We ran HSE06 with spin–orbit coupling on Al2 Mg2 Se5 [#164] and found that its undoped Seebeck coefficient (900 K) is -872 μV/K.
We ran r2SCAN with spin–orbit coupling on Ge3 Si13 [#1] (remark: The undoped crystal's own electrons and holes change the coefficient by 10 μV/K or more up to 10¹⁹ per cm³ at 900 K, and the second set's often at heavier doping and lower temperature too. Those values hang on the gap, and on giving electrons and holes the same relaxation time. r2SCAN usually makes a gap too narrow. HSE06 gives these bands a gap of 1.06 eV) and found that its undoped Seebeck coefficient (900 K) is -4 μV/K.
We ran r2SCAN with spin–orbit coupling on Bi2 I1 Te1 [#166] (remark: The undoped crystal's own electrons and holes change the coefficient by 10 μV/K or more up to 10²⁰ per cm³ at 300 K, up to 10²⁰ at 600 K and up to 10²¹ at 900 K, and the second set's often at heavier doping and lower temperature too. Those values, of which some even have their sign reversed, hang on the overlap, and on giving electrons and holes the same relaxation time. r2SCAN can close a real gap. HSE06 gives these bands no gap) and found that its undoped Seebeck coefficient (a, 600 K) is -5 μV/K, its undoped Seebeck coefficient (a, 900 K) is 0 μV/K, its undoped Seebeck coefficient (c, 300 K) is 124 μV/K, its undoped Seebeck coefficient (c, 600 K) is -11 μV/K and its undoped Seebeck coefficient (c, 900 K) is -77 μV/K.
We ran r2SCAN with spin–orbit coupling on AlSb (aluminum antimonide) and found that its undoped Seebeck coefficient (600 K) is -110 μV/K.
We ran r2SCAN with spin–orbit coupling on Sc2Ir5SiB2 [P4/mbm] (remark: The undoped crystal's own electrons and holes change the coefficient by 10 μV/K or more up to 10²¹ per cm³ at 300 K, up to 10²¹ at 600 K and up to 10²¹ at 900 K, and the second set's often at heavier doping and lower temperature too. Those values, of which some even have their sign reversed, hang on the overlap, and on giving electrons and holes the same relaxation time. r2SCAN can close a real gap. HSE06 gives these bands no gap) and found that its undoped Seebeck coefficient (a, 300 K) is -9 μV/K.
When Ga2SnSe4 [Cccm] is calculated with HSE06 with spin–orbit coupling, the undoped Seebeck coefficient (900 K) is 56 μV/K.
We ran r2SCAN with spin–orbit coupling on InS (indium monosulfide) [#194] and found that its undoped Seebeck coefficient (600 K) is -436 μV/K.
We ran r2SCAN with spin–orbit coupling on bowieite (rhodium(III) sulfide) (remark: The undoped crystal's own electrons and holes change the coefficient by 10 μV/K or more up to 10¹⁹ per cm³ at 600 K and up to 10²⁰ at 900 K, and the second set's often at heavier doping and lower temperature too. Those values hang on the gap, and on giving electrons and holes the same relaxation time. r2SCAN usually makes a gap too narrow) and found that its undoped Seebeck coefficient (900 K) is 22 μV/K.
We ran HSE06 with spin–orbit coupling on Ba2Ca2Sb2S [I4/mmm] and found that its undoped Seebeck coefficient (600 K) is -109 μV/K and its undoped Seebeck coefficient (900 K) is -112 μV/K.
When Ge1 In2 S4 [#62] is calculated with HSE06 with spin–orbit coupling, the undoped Seebeck coefficient (a, 600 K) is -1048 μV/K, the undoped Seebeck coefficient (b, 600 K) is -363 μV/K and the undoped Seebeck coefficient (c, 600 K) is -784 μV/K.
When B2 Ni1 Ta1 [#62] is calculated with r2SCAN with spin–orbit coupling (remark: The undoped crystal's own electrons and holes change the coefficient by 10 μV/K or more up to 10²¹ per cm³ at 300 K, up to 10²¹ at 600 K and up to 10²¹ at 900 K, and the second set's often at heavier doping and lower temperature too. Those values hang on the overlap, and on giving electrons and holes the same relaxation time. r2SCAN can close a real gap. HSE06 gives these bands no gap), the undoped Seebeck coefficient (a, 300 K) is 0 μV/K, the undoped Seebeck coefficient (a, 600 K) is -1 μV/K and the undoped Seebeck coefficient (a, 900 K) is -4 μV/K.
We ran r2SCAN with spin–orbit coupling on 2H-WS2 [P63/mmc] (remark: The undoped crystal's own electrons and holes change the coefficient by 10 μV/K or more up to 10¹⁸ per cm³ at 900 K, and the second set's often at heavier doping and lower temperature too. Those values hang on the gap, and on giving electrons and holes the same relaxation time. r2SCAN usually makes a gap too narrow. HSE06 gives these bands a gap of 1.60 eV) and found that its undoped Seebeck coefficient (a, 600 K) is -168 μV/K.